Simulation summary

| formula | symmetry | case | theory | result |
|---|---|---|---|---|
| monoclinic InSbTe4 | C2/m | (010) surface, slab thickness = 8.6 Å | DFT (PBEsol) | density of states within about 0.2 eV of the Fermi energy 0.518 states/eV per atom |
| hexagonal ordered Nb2CSi0.5Ge0.5 | P-6m2 | (11-20) surface, slab thickness = 4.8 Å | DFT (r2SCAN) | density of states within about 0.2 eV of the Fermi energy 0.356 states/eV per atom |
| TaPd | P4/nmm | (110) surface, 11.6 Å film | DFT (PBEsol) | density of states within about 0.2 eV of the Fermi energy 0.746 states/eV per atom |
| tetragonal CoRuZrSc | P4mm | (110) surface, slab thickness = 6.7 Å | hybrid DFT (HSE06) | density of states within about 0.2 eV of the Fermi energy 0.475 states/eV per atom; spin polarization near the Fermi level -12.28 % |